Calculated properties

* Ti7Cd3C4 (space group R-3m): r²SCAN r2SCAN plasma frequency 3.06 eV, electrical resistivity of a square nanowire 8 nm wide at 300 K (r2SCAN) 34.6 μΩ-cm, phonon contribution to the resistivity at 77 K (Ziman formula, r2SCAN meta-GGA) 3.84 μΩ-cm, Drude momentum relaxation time at T = 300 K calculated with r²SCAN 17.1 fs, phonon-limited (1/ρ)(dρ/dT) at T = 300 K from r2SCAN 0.410 % per K, ratio of the resistivity along the least conductive direction to that along the most conductive 3.06
* DyPtAl (space group Pnma): r²SCAN r2SCAN plasma frequency 3.60 eV, electrical resistivity of a square nanowire 8 nm wide at 300 K (r2SCAN) 43.3 μΩ-cm, phonon contribution to the resistivity at 77 K (Ziman formula, r2SCAN meta-GGA) 6.34 μΩ-cm, Drude momentum relaxation time at T = 300 K calculated with r²SCAN 11.2 fs, phonon-limited temperature coefficient of resistivity α (300 K) 0.355 % per K, maximum-to-minimum directional resistivity ratio from the r²SCAN functional 2.01
* SmPd5Ag4 (space group P-4m2): r²SCAN r2SCAN plasma frequency 3.71 eV, electrical resistivity of a square nanowire 8 nm wide at 300 K (r2SCAN) 26.9 μΩ-cm, phonon contribution to the resistivity at 77 K (Ziman formula, r2SCAN meta-GGA) 1.47 μΩ-cm, Drude momentum relaxation time at T = 300 K calculated with r²SCAN 44.7 fs, phonon-limited (1/ρ)(dρ/dT) at T = 300 K from r2SCAN 0.350 % per K, maximum-to-minimum directional resistivity ratio from the r²SCAN functional 1.70
* Lu3Sc4MgIr8 (space group P4/mmm): r²SCAN r2SCAN plasma frequency 4.71 eV, electrical resistivity of a square nanowire 8 nm wide at 300 K (r2SCAN) 13.1 μΩ-cm, phonon contribution to the resistivity at 77 K (Ziman formula, r2SCAN meta-GGA) 0.44 μΩ-cm, τ_Drude(300 K) 85.4 fs, phonon-limited (1/ρ)(dρ/dT) at T = 300 K from r2SCAN 0.361 % per K, maximum-to-minimum directional resistivity ratio from the r²SCAN functional 1.01
* CoNi3Be5 (space group P3m1): r²SCAN r2SCAN plasma frequency 5.00 eV, electrical resistivity of a square nanowire 8 nm wide at 300 K (r2SCAN) 15.3 μΩ-cm, phonon contribution to the resistivity at 77 K (Ziman formula, r2SCAN meta-GGA) 0.73 μΩ-cm, Drude momentum relaxation time at T = 300 K calculated with r²SCAN 23.7 fs, phonon-limited temperature coefficient of resistivity α (300 K) 0.434 % per K, maximum-to-minimum directional resistivity ratio from the r²SCAN functional 2.88
* zeta-Ta4C3 (space group R-3m), spin-orbit: if heavy: the bands' velocities (r2SCAN, with PBEsol's spin-orbit correction) r2SCAN plasma frequency 3.82 eV
* ScGeTe (space group P4/nmm), spin-orbit: if heavy: the bands' velocities (r2SCAN, with PBEsol's spin-orbit correction) r2SCAN plasma frequency 5.16 eV
* ScTi5N6 (space group C2/m): r²SCAN r2SCAN plasma frequency 5.71 eV, electrical resistivity of a square nanowire 8 nm wide at 300 K (r2SCAN) 36.0 μΩ-cm, phonon contribution to the resistivity at 77 K (Ziman formula, r2SCAN meta-GGA) 1.87 μΩ-cm, Drude momentum relaxation time at T = 300 K calculated with r²SCAN 6.2 fs, phonon-limited temperature coefficient of resistivity α (300 K) 0.440 % per K, maximum-to-minimum directional resistivity ratio from the r²SCAN functional 1.32
* Ti3BeB5 (space group Cmcm): r²SCAN r2SCAN plasma frequency 4.69 eV, electrical resistivity of a square nanowire 8 nm wide at 300 K (r2SCAN) 20.2 μΩ-cm, resistivity due to phonon scattering at 77 K, calculated with Ziman's formula 0.25 μΩ-cm, Drude momentum relaxation time at T = 300 K calculated with r²SCAN 26.5 fs, phonon-limited (1/ρ)(dρ/dT) at T = 300 K from r2SCAN 0.534 % per K, maximum-to-minimum directional resistivity ratio from the r²SCAN functional 1.48
* LuScTe2 (space group P-3m1), spin-orbit: if heavy: the bands' velocities (r2SCAN, with PBEsol's spin-orbit correction) r2SCAN plasma frequency 3.21 eV
* Sc5Co2 (space group C2/c): r²SCAN r2SCAN plasma frequency 1.54 eV, electrical resistivity of a square nanowire 8 nm wide at 300 K (r2SCAN) 312.0 μΩ-cm, phonon contribution to the resistivity at 77 K (Ziman formula, r2SCAN meta-GGA) 63.36 μΩ-cm, τ_Drude(300 K) 5.8 fs, phonon-limited (1/ρ)(dρ/dT) at T = 300 K from r2SCAN 0.355 % per K, maximum-to-minimum directional resistivity ratio from the r²SCAN functional 1.49
* Hf3C2Te (space group P6_3/mmc), spin-orbit: if heavy: the bands' velocities (r2SCAN, with PBEsol's spin-orbit correction) r2SCAN plasma frequency 3.06 eV
* Li2PdAg2 (space group P4/mmm): r²SCAN r2SCAN plasma frequency 7.06 eV, electrical resistivity of a square nanowire 8 nm wide at 300 K (r2SCAN) 15.4 μΩ-cm, phonon contribution to the resistivity at 77 K (Ziman formula, r2SCAN meta-GGA) 0.82 μΩ-cm, τ_Drude(300 K) 21.8 fs, phonon-limited (1/ρ)(dρ/dT) at T = 300 K from r2SCAN 0.368 % per K, maximum-to-minimum directional resistivity ratio from the r²SCAN functional 1.00
* Sc5HfN5 (space group C2/m): r²SCAN r2SCAN plasma frequency 3.82 eV, electrical resistivity of a square nanowire 8 nm wide at 300 K (r2SCAN) 34.3 μΩ-cm, phonon contribution to the resistivity at 77 K (Ziman formula, r2SCAN meta-GGA) 0.89 μΩ-cm, τ_Drude(300 K) 16.8 fs, phonon-limited (1/ρ)(dρ/dT) at T = 300 K from r2SCAN 0.499 % per K, maximum-to-minimum directional resistivity ratio from the r²SCAN functional 1.27